Relaxed structures from a DFT study of Au at the coincidence interface of Cu(111) with N-terminated WC-type TaN(0001)

They can include metastable forms and reference structures, such as a clean host or a free molecule. Learned potentials proposed many of the starting structures, and made any amorphous part.

A slab (AuCu84N36Ta27), relaxed in r2SCAN with the first 30 atoms held:
148
Lattice="7.5849 4.3791 0 -7.5849 4.3791 0 0 0 35.15" pbc="T T F"
Ta 0.838 1.462 13.418
Ta -1.683 2.925 13.418
Ta 3.374 2.925 13.418
Ta -4.218 4.389 13.418
Ta 0.839 4.39 13.418
Ta 5.895 4.39 13.418
Ta -1.69 5.841 13.418
Ta 3.366 5.841 13.418
Ta 0.846 7.304 13.418
N -3.373 2.926 14.565
N 1.684 2.925 14.565
N -0.845 7.305 14.565
N -0.845 1.466 14.683
N -5.901 4.385 14.675
N -0.845 4.385 14.675
N 4.212 4.385 14.675
N -3.373 5.845 14.683
N 1.684 5.845 14.683
Cu 0.448 0.782 16.236
Cu -0.899 2.927 16.236
Cu 4.157 2.927 16.236
Cu -4.612 5.067 16.236
Cu 0.445 5.067 16.236
Cu 5.502 5.067 16.236
Cu -2.08 5.161 16.236
Cu 2.977 5.161 16.236
Cu 1.629 7.306 16.236
Cu -3.373 2.926 16.441
Cu 1.684 2.925 16.441
Cu -0.845 7.305 16.441
Au -1.114 2.921 4.812
N -0.816 1.473 6.448
N -0.815 4.376 6.448
N -3.382 2.925 6.504
N 1.676 2.925 6.486
N -5.902 4.384 6.489
N 4.209 4.394 6.483
N -3.376 5.834 6.483
N 1.683 5.845 6.489
N -0.823 7.304 6.481
Ta 0.851 1.466 7.544
Ta 3.379 2.926 7.538
Ta -4.211 4.393 7.538
Ta 0.851 4.387 7.543
Ta 5.885 4.378 7.546
Ta 3.374 5.838 7.538
Ta -1.7 5.853 7.547
Ta 0.842 7.305 7.521
Ta -1.713 2.926 7.627
N -0.853 1.47 9.086
N -3.363 2.926 9.117
N 1.686 2.926 9.107
N -5.901 4.389 9.105
N -0.853 4.381 9.086
N 4.215 4.383 9.111
N -3.37 5.848 9.111
N 1.684 5.842 9.105
N -0.854 7.305 9.1
Ta 0.841 1.466 10.506
Ta -1.686 2.926 10.518
Ta 3.369 2.926 10.508
Ta -4.216 4.386 10.51
Ta 0.841 4.385 10.506
Ta 5.898 4.384 10.506
Ta -1.687 5.846 10.506
Ta 3.369 5.845 10.51
Ta 0.84 7.305 10.504
N -0.843 1.464 11.932
N -3.376 2.926 11.926
N 1.683 2.926 11.923
N -5.902 4.385 11.928
N -0.843 4.388 11.931
N 4.212 4.386 11.929
N -3.373 5.845 11.93
N 1.683 5.845 11.929
N -0.844 7.305 11.923
Cu -5.902 4.384 18.298
Cu -0.846 4.384 18.298
Cu 4.211 4.384 18.298
Cu -2.103 2.175 18.366
Cu 0.397 2.2 18.365
Cu 2.953 2.175 18.366
Cu -3.359 4.401 18.365
Cu 1.698 4.401 18.365
Cu 6.755 4.401 18.365
Cu -2.131 6.579 18.365
Cu 0.425 6.554 18.366
Cu 2.926 6.579 18.365
Cu -0.846 1.466 20.435
Cu 1.679 1.458 20.411
Cu -4.643 3.66 20.411
Cu -2.103 3.656 20.411
Cu 0.414 3.66 20.411
Cu 2.954 3.656 20.411
Cu 5.471 3.66 20.411
Cu -3.375 5.845 20.435
Cu -0.849 5.837 20.411
Cu 1.682 5.845 20.435
Cu 4.207 5.837 20.411
Cu 0.425 8.035 20.411
Cu 0.42 0.735 22.486
Cu -3.373 2.925 22.474
Cu -0.845 2.928 22.486
Cu 1.684 2.925 22.474
Cu 4.212 2.927 22.486
Cu -4.639 5.114 22.486
Cu -2.108 5.114 22.486
Cu 0.417 5.114 22.486
Cu 2.948 5.114 22.486
Cu 5.474 5.114 22.486
Cu -0.845 7.304 22.474
Cu 1.684 7.307 22.486
Cu -2.11 2.196 24.548
Cu 0.42 2.197 24.549
Cu 2.947 2.196 24.548
Cu -3.373 4.384 24.549
Cu 1.683 4.384 24.549
Cu 6.74 4.384 24.549
Cu -2.108 6.576 24.549
Cu 0.419 6.575 24.548
Cu 2.949 6.576 24.548
Cu -5.902 4.385 24.551
Cu -0.845 4.385 24.551
Cu 4.211 4.385 24.551
Cu -0.843 1.467 26.608
Cu 1.685 1.467 26.609
Cu -4.635 3.656 26.609
Cu -2.107 3.656 26.609
Cu 0.421 3.657 26.609
Cu 2.949 3.656 26.609
Cu 5.478 3.656 26.609
Cu -3.371 5.846 26.608
Cu -0.843 5.846 26.609
Cu 1.685 5.846 26.608
Cu 4.213 5.846 26.609
Cu 0.421 8.036 26.609
Cu 0.42 0.736 28.65
Cu -3.372 2.926 28.65
Cu -0.844 2.926 28.651
Cu 1.684 2.926 28.65
Cu 4.212 2.926 28.651
Cu -4.637 5.115 28.65
Cu -2.109 5.115 28.65
Cu 0.42 5.115 28.65
Cu 2.948 5.115 28.65
Cu 5.476 5.115 28.65
Cu -0.844 7.305 28.65
Cu 1.684 7.305 28.65

A slab (AuCu84N36Ta27), relaxed in r2SCAN with the first 30 atoms held:
148
Lattice="7.5849 4.3791 0 -7.5849 4.3791 0 0 0 35.15" pbc="T T F"
Ta 0.838 1.462 13.418
Ta -1.683 2.925 13.418
Ta 3.374 2.925 13.418
Ta -4.218 4.389 13.418
Ta 0.839 4.39 13.418
Ta 5.895 4.39 13.418
Ta -1.69 5.841 13.418
Ta 3.366 5.841 13.418
Ta 0.846 7.304 13.418
N -3.373 2.926 14.565
N 1.684 2.925 14.565
N -0.845 7.305 14.565
N -0.845 1.466 14.683
N -5.901 4.385 14.675
N -0.845 4.385 14.675
N 4.212 4.385 14.675
N -3.373 5.845 14.683
N 1.684 5.845 14.683
Cu 0.448 0.782 16.236
Cu -0.899 2.927 16.236
Cu 4.157 2.927 16.236
Cu -4.612 5.067 16.236
Cu 0.445 5.067 16.236
Cu 5.502 5.067 16.236
Cu -2.08 5.161 16.236
Cu 2.977 5.161 16.236
Cu 1.629 7.306 16.236
Cu -3.373 2.926 16.441
Cu 1.684 2.925 16.441
Cu -0.845 7.305 16.441
Au -0.846 7.303 4.454
N -0.846 7.305 6.417
N -0.828 1.442 6.49
N -3.373 2.926 6.508
N 1.683 2.927 6.487
N -5.931 4.387 6.49
N -0.828 4.412 6.491
N 4.226 4.36 6.491
N 1.653 5.845 6.491
N -3.359 5.873 6.491
Ta 0.847 1.477 7.536
Ta -1.691 2.926 7.547
Ta 3.356 2.926 7.537
Ta -4.214 4.383 7.546
Ta 0.847 4.375 7.537
Ta 3.371 5.848 7.547
Ta 5.88 4.417 7.561
Ta -1.706 5.815 7.561
Ta 0.876 7.305 7.56
N -0.845 7.305 9.05
N -0.853 1.47 9.106
N -3.373 2.926 9.12
N 1.683 2.925 9.111
N -5.894 4.381 9.107
N -0.852 4.381 9.107
N 4.212 4.394 9.107
N -3.373 5.837 9.107
N 1.692 5.849 9.106
Ta 0.84 1.465 10.509
Ta -1.689 2.926 10.513
Ta 3.37 2.926 10.509
Ta -4.215 4.385 10.513
Ta 0.84 4.387 10.509
Ta 5.898 4.385 10.505
Ta -1.687 5.847 10.504
Ta 3.37 5.846 10.514
Ta 0.84 7.305 10.505
N -0.845 1.464 11.931
N -3.373 2.926 11.927
N 1.684 2.926 11.924
N -5.903 4.384 11.93
N -0.845 4.388 11.93
N 4.214 4.385 11.93
N -3.371 5.846 11.931
N 1.682 5.846 11.931
N -0.845 7.305 11.922
Cu -5.903 4.384 18.298
Cu -0.846 4.384 18.298
Cu 4.211 4.384 18.298
Cu -2.104 2.175 18.366
Cu 0.398 2.2 18.365
Cu 2.953 2.175 18.366
Cu -3.359 4.401 18.366
Cu 1.698 4.401 18.365
Cu 6.754 4.401 18.366
Cu -2.131 6.579 18.365
Cu 0.425 6.554 18.366
Cu 2.926 6.579 18.365
Cu -0.847 1.466 20.435
Cu 1.679 1.457 20.412
Cu -4.643 3.66 20.411
Cu -2.103 3.656 20.412
Cu 0.414 3.66 20.411
Cu 2.953 3.656 20.412
Cu 5.47 3.66 20.411
Cu -3.375 5.845 20.435
Cu -0.849 5.837 20.412
Cu 1.682 5.845 20.435
Cu 4.207 5.837 20.412
Cu 0.425 8.035 20.412
Cu 0.42 0.735 22.487
Cu -3.373 2.925 22.474
Cu -0.845 2.927 22.487
Cu 1.683 2.925 22.474
Cu 4.212 2.927 22.487
Cu -4.64 5.114 22.487
Cu -2.109 5.114 22.487
Cu 0.417 5.114 22.487
Cu 2.948 5.114 22.487
Cu 5.474 5.114 22.487
Cu -0.845 7.304 22.474
Cu 1.683 7.306 22.487
Cu -2.11 2.196 24.549
Cu 0.42 2.196 24.549
Cu 2.946 2.196 24.549
Cu -3.374 4.384 24.549
Cu 1.683 4.384 24.549
Cu 6.74 4.384 24.549
Cu -2.108 6.576 24.549
Cu 0.418 6.575 24.549
Cu 2.948 6.575 24.549
Cu -5.902 4.385 24.551
Cu -0.846 4.385 24.551
Cu 4.211 4.385 24.551
Cu -0.844 1.467 26.608
Cu 1.685 1.467 26.61
Cu -4.636 3.656 26.61
Cu -2.108 3.656 26.609
Cu 0.421 3.656 26.61
Cu 2.949 3.656 26.609
Cu 5.477 3.656 26.61
Cu -3.372 5.846 26.608
Cu -0.844 5.846 26.61
Cu 1.685 5.846 26.608
Cu 4.213 5.846 26.61
Cu 0.42 8.035 26.61
Cu 0.419 0.736 28.651
Cu -3.373 2.926 28.651
Cu -0.845 2.926 28.651
Cu 1.684 2.926 28.651
Cu 4.212 2.926 28.651
Cu -4.637 5.115 28.651
Cu -2.109 5.115 28.651
Cu 0.419 5.115 28.651
Cu 2.948 5.115 28.651
Cu 5.476 5.115 28.651
Cu -0.845 7.305 28.651
Cu 1.683 7.305 28.651

A slab (AuCu84N36Ta27), relaxed in r2SCAN with the first 30 atoms held:
148
Lattice="7.5849 4.3791 0 -7.5849 4.3791 0 0 0 35.15" pbc="T T F"
Ta 0.838 1.462 13.418
Ta -1.683 2.925 13.418
Ta 3.374 2.925 13.418
Ta -4.218 4.389 13.418
Ta 0.839 4.39 13.418
Ta 5.895 4.39 13.418
Ta -1.69 5.841 13.418
Ta 3.366 5.841 13.418
Ta 0.846 7.304 13.418
N -3.373 2.926 14.565
N 1.684 2.925 14.565
N -0.845 7.305 14.565
N -0.845 1.466 14.683
N -5.901 4.385 14.675
N -0.845 4.385 14.675
N 4.212 4.385 14.675
N -3.373 5.845 14.683
N 1.684 5.845 14.683
Cu 0.448 0.782 16.236
Cu -0.899 2.927 16.236
Cu 4.157 2.927 16.236
Cu -4.612 5.067 16.236
Cu 0.445 5.067 16.236
Cu 5.502 5.067 16.236
Cu -2.08 5.161 16.236
Cu 2.977 5.161 16.236
Cu 1.629 7.306 16.236
Cu -3.373 2.926 16.441
Cu 1.684 2.925 16.441
Cu -0.845 7.305 16.441
Au -5.895 4.395 4.454
N -5.901 4.387 6.417
N -0.831 1.44 6.491
N -3.403 2.925 6.491
N 1.701 2.901 6.491
N -0.844 4.386 6.508
N 4.212 4.386 6.487
N -3.402 5.847 6.491
N 1.7 5.871 6.49
N -0.83 7.332 6.491
Ta -1.685 2.93 7.547
Ta 3.376 2.937 7.537
Ta 0.838 4.386 7.547
Ta 5.885 4.386 7.537
Ta -1.686 5.843 7.546
Ta 3.375 5.835 7.536
Ta 0.823 1.498 7.562
Ta -4.18 4.386 7.56
Ta 0.824 7.275 7.56
N -5.901 4.386 9.05
N -0.845 1.475 9.107
N -3.365 2.93 9.107
N 1.676 2.931 9.107
N -0.844 4.386 9.12
N 4.212 4.386 9.111
N -3.365 5.841 9.107
N 1.676 5.841 9.106
N -0.845 7.296 9.107
Ta 0.842 1.465 10.505
Ta -1.687 2.927 10.514
Ta 3.368 2.925 10.509
Ta -4.217 4.386 10.504
Ta 0.84 4.386 10.514
Ta 5.899 4.386 10.509
Ta -1.687 5.845 10.513
Ta 3.369 5.846 10.509
Ta 0.841 7.306 10.504
N -0.843 1.465 11.931
N -3.375 2.927 11.925
N 1.684 2.924 11.925
N -5.901 4.385 11.928
N -0.845 4.386 11.932
N 4.212 4.386 11.929
N -3.375 5.844 11.931
N 1.684 5.847 11.931
N -0.843 7.306 11.925
Cu -5.901 4.384 18.298
Cu -0.845 4.384 18.298
Cu 4.212 4.384 18.298
Cu -2.103 2.175 18.366
Cu 0.399 2.2 18.366
Cu 2.954 2.175 18.366
Cu -3.358 4.401 18.366
Cu 1.699 4.401 18.365
Cu 6.755 4.401 18.366
Cu -2.13 6.579 18.366
Cu 0.426 6.554 18.366
Cu 2.927 6.579 18.366
Cu -0.845 1.466 20.436
Cu 1.681 1.458 20.412
Cu -4.641 3.66 20.412
Cu -2.101 3.656 20.412
Cu 0.416 3.66 20.412
Cu 2.955 3.656 20.412
Cu 5.472 3.66 20.412
Cu -3.373 5.845 20.436
Cu -0.847 5.837 20.412
Cu 1.684 5.845 20.436
Cu 4.209 5.837 20.412
Cu 0.427 8.035 20.412
Cu 0.423 0.735 22.487
Cu -3.37 2.925 22.474
Cu -0.842 2.927 22.487
Cu 1.686 2.925 22.474
Cu 4.214 2.927 22.487
Cu -4.637 5.114 22.487
Cu -2.106 5.114 22.487
Cu 0.42 5.114 22.487
Cu 2.951 5.114 22.487
Cu 5.476 5.114 22.487
Cu -0.842 7.304 22.474
Cu 1.686 7.306 22.487
Cu -2.106 2.196 24.549
Cu 0.424 2.196 24.549
Cu 2.95 2.196 24.549
Cu -3.37 4.384 24.549
Cu 1.687 4.384 24.549
Cu 6.743 4.384 24.549
Cu -2.105 6.576 24.549
Cu 0.422 6.575 24.549
Cu 2.952 6.576 24.549
Cu -5.899 4.385 24.552
Cu -0.842 4.385 24.552
Cu 4.215 4.385 24.552
Cu -0.839 1.467 26.609
Cu 1.689 1.467 26.61
Cu -4.632 3.656 26.61
Cu -2.104 3.656 26.61
Cu 0.425 3.656 26.61
Cu 2.953 3.656 26.61
Cu 5.481 3.656 26.61
Cu -3.368 5.846 26.609
Cu -0.839 5.846 26.61
Cu 1.689 5.846 26.609
Cu 4.217 5.846 26.61
Cu 0.425 8.036 26.61
Cu 0.424 0.736 28.651
Cu -3.368 2.926 28.651
Cu -0.84 2.926 28.652
Cu 1.688 2.926 28.651
Cu 4.216 2.926 28.652
Cu -4.633 5.115 28.652
Cu -2.105 5.115 28.651
Cu 0.424 5.115 28.652
Cu 2.952 5.115 28.651
Cu 5.48 5.115 28.652
Cu -0.84 7.305 28.651
Cu 1.688 7.305 28.652

A slab (AuCu84N36Ta27), relaxed in r2SCAN with the first 30 atoms held:
148
Lattice="7.5849 4.3791 0 -7.5849 4.3791 0 0 0 35.15" pbc="T T F"
Ta 0.838 1.462 13.418
Ta -1.683 2.925 13.418
Ta 3.374 2.925 13.418
Ta -4.218 4.389 13.418
Ta 0.839 4.39 13.418
Ta 5.895 4.39 13.418
Ta -1.69 5.841 13.418
Ta 3.366 5.841 13.418
Ta 0.846 7.304 13.418
N -3.373 2.926 14.565
N 1.684 2.925 14.565
N -0.845 7.305 14.565
N -0.845 1.466 14.683
N -5.901 4.385 14.675
N -0.845 4.385 14.675
N 4.212 4.385 14.675
N -3.373 5.845 14.683
N 1.684 5.845 14.683
Cu 0.448 0.782 16.236
Cu -0.899 2.927 16.236
Cu 4.157 2.927 16.236
Cu -4.612 5.067 16.236
Cu 0.445 5.067 16.236
Cu 5.502 5.067 16.236
Cu -2.08 5.161 16.236
Cu 2.977 5.161 16.236
Cu 1.629 7.306 16.236
Cu -3.373 2.926 16.441
Cu 1.684 2.925 16.441
Cu -0.845 7.305 16.441
Au -1.696 2.93 3.109
Ta -1.688 2.925 5.599
N -0.826 1.432 6.378
N -3.412 2.926 6.378
N -0.827 4.418 6.378
N 1.65 2.925 6.515
N 4.228 4.413 6.515
N -3.357 5.816 6.515
N -5.869 4.441 6.57
N 1.717 5.786 6.571
N -0.911 7.304 6.571
Ta 3.369 2.925 7.474
Ta 0.778 1.452 7.594
Ta -4.197 4.326 7.594
Ta 0.777 4.397 7.593
Ta 5.94 4.433 7.594
Ta -1.646 5.797 7.595
Ta 3.39 5.905 7.593
Ta 0.84 7.304 7.593
N -0.792 1.374 9.134
N -3.48 2.926 9.134
N 1.676 2.925 9.092
N -5.906 4.378 9.133
N 4.215 4.391 9.092
N -0.792 4.478 9.134
N -3.37 5.839 9.092
N 1.679 5.852 9.134
N -0.836 7.305 9.134
Ta -1.688 2.926 10.396
Ta 0.84 1.46 10.522
Ta 3.369 2.926 10.505
Ta -4.221 4.381 10.522
Ta 0.84 4.392 10.522
Ta 5.904 4.383 10.522
Ta -1.681 5.848 10.522
Ta 3.364 5.849 10.522
Ta 0.84 7.305 10.542
N -0.85 1.475 11.918
N -3.361 2.925 11.913
N 1.69 2.926 11.932
N -5.9 4.387 11.945
N -0.85 4.376 11.918
N 4.209 4.381 11.937
N -3.376 5.85 11.938
N 1.685 5.843 11.946
N -0.847 7.305 11.941
Cu -5.904 4.385 18.298
Cu -0.847 4.385 18.298
Cu 4.209 4.385 18.298
Cu -2.105 2.175 18.366
Cu 0.396 2.2 18.365
Cu 2.952 2.175 18.367
Cu -3.361 4.401 18.365
Cu 1.696 4.401 18.365
Cu 6.753 4.401 18.366
Cu -2.132 6.579 18.365
Cu 0.423 6.554 18.366
Cu 2.924 6.579 18.365
Cu -0.849 1.467 20.435
Cu 1.676 1.458 20.412
Cu -4.646 3.661 20.411
Cu -2.106 3.657 20.411
Cu 0.411 3.661 20.411
Cu 2.95 3.657 20.412
Cu 5.467 3.661 20.412
Cu -3.378 5.846 20.435
Cu -0.852 5.838 20.412
Cu 1.679 5.846 20.435
Cu 4.204 5.838 20.412
Cu 0.422 8.036 20.412
Cu 0.415 0.736 22.487
Cu -3.378 2.927 22.474
Cu -0.849 2.929 22.487
Cu 1.679 2.927 22.474
Cu 4.207 2.929 22.487
Cu -4.644 5.116 22.487
Cu -2.113 5.116 22.487
Cu 0.413 5.116 22.487
Cu 2.944 5.116 22.487
Cu 5.469 5.116 22.487
Cu -0.849 7.306 22.474
Cu 1.679 7.308 22.486
Cu -2.116 2.198 24.549
Cu 0.414 2.199 24.549
Cu 2.941 2.198 24.549
Cu -3.379 4.386 24.549
Cu 1.677 4.386 24.549
Cu 6.734 4.386 24.549
Cu -2.114 6.578 24.549
Cu 0.412 6.577 24.549
Cu 2.942 6.578 24.549
Cu -5.908 4.387 24.551
Cu -0.852 4.387 24.551
Cu 4.205 4.387 24.551
Cu -0.851 1.47 26.608
Cu 1.677 1.47 26.609
Cu -4.643 3.659 26.61
Cu -2.115 3.659 26.61
Cu 0.413 3.659 26.61
Cu 2.941 3.659 26.609
Cu 5.47 3.659 26.61
Cu -3.379 5.849 26.608
Cu -0.851 5.849 26.61
Cu 1.677 5.849 26.608
Cu 4.205 5.849 26.61
Cu 0.413 8.038 26.609
Cu 0.411 0.739 28.651
Cu -3.381 2.929 28.651
Cu -0.853 2.929 28.651
Cu 1.675 2.929 28.651
Cu 4.203 2.929 28.651
Cu -4.646 5.118 28.651
Cu -2.117 5.118 28.651
Cu 0.411 5.118 28.651
Cu 2.939 5.118 28.651
Cu 5.468 5.118 28.651
Cu -0.853 7.308 28.651
Cu 1.675 7.308 28.651
